We ran DFT (PBEsol) on a neutral copper antisite on the aluminum site (next to 2 Al, 4 Cu and 6 Ta) in Ta3WCu4Al4 [Cm] (36-atom supercell, referenced to the pure elements) and found that its E_f is 0.95 eV. When a neutral missing selenium atom in copper selenophosphate [P-43m] (32-atom supercell, referenced to the pure elements) is calculated with DFT (r2SCAN), the E_f is 1.37 eV. When a neutral Cd interstitial in CdHgSe2 [I-42d] (32-atom cell, from the pure elements) is calculated with r2SCAN+SOC (remark: doubtful: it includes the strain energy of another functional's geometry), the E_f is 1.01 eV. We ran DFT (PBEsol) on a neutral missing aluminum atom in Pt5AlSn [P4/mmm] (28-atom supercell, referenced to the pure elements) and found that its E_f is 4.52 eV. We ran DFT (PBEsol) on a neutral missing germanium atom (5-fold site) in SrMg4Ge3 [P4/mmm] (32-atom supercell, referenced to the pure elements) and found that its E_f is 1.64 eV. When a neutral copper antisite on the arsenic site (next to 3 Cu) in Sr2NiCuAs2 [P-6m2] (24-atom supercell, referenced to the pure elements) is calculated with PET-MAD-S 1.6 (machine-learned potential), the E_f is 3.14 eV. When a neutral gallium antisite on the aluminum site (site 4 of 4) in Ga4Al4N7P [Cm] (32-atom supercell, referenced to the pure elements) is calculated with hybrid DFT (HSE06) (remark: doubtful: it includes the strain energy of another functional's geometry), the E_f is 1.82 eV. When a neutral missing indium atom in IrCuIn4 [Fmmm] (24-atom supercell, referenced to the pure elements) is calculated with hybrid DFT (HSE06) (remark: doubtful: it includes the strain energy of another functional's geometry), the E_f is 0.95 eV. We ran DFT-LDA on a neutral missing tungsten atom (next to 2 S and 4 Se) in TaW3S5Se3 [Pm] (24-atom supercell, referenced to the pure elements) (remark: doubtful: it includes the strain energy of another functional's geometry) and found that its E_f is 4.32 eV. When a neutral missing phosphorus atom (site 4 of 4) in Ga6P4AsSb [P3m1] (36-atom supercell, referenced to the pure elements) is calculated with DFT (PBEsol) (remark: doubtful), the E_f is 3.28 eV. When a neutral missing barium atom in Ba2SrPd4Sn3 [P-4m2] (30-atom supercell, referenced to the pure elements) is calculated with DFT (PBEsol), the E_f is 2.89 eV. We ran DFT-LDA on a neutral missing tin atom in ordered Sn0.125Si0.375Ge0.5 [Fmm2] (32-atom supercell, referenced to the pure elements) and found that its E_f is 2.59 eV. When a neutral Zr-on-Cu antisite in Sc2ZrNiCu2Al3 [Amm2] (36-atom cell, from the pure elements) is calculated with DFT-LDA (remark: doubtful: it includes the strain energy of another functional's geometry), the E_f is 2.00 eV. We ran DFT (r2SCAN) on a neutral Ta-on-W antisite (8-fold site) in Ta5W4Pd [P4/mmm] (40-atom cell, from the pure elements) and found that its E_f is 0.13 eV. When a neutral Sn-on-In antisite (10-fold site) in Ba2Sr3In5Sn [P-6m2] (33-atom cell, from the pure elements) is calculated with hybrid DFT (HSE06) (remark: doubtful: it includes the strain energy of another functional's geometry), the E_f is -0.27 eV. We ran DFT (PBEsol) on a neutral missing zirconium atom in Y3Zr2N4 [P-3m1] (36-atom supercell, referenced to the pure elements) and found that its E_f is 5.36 eV.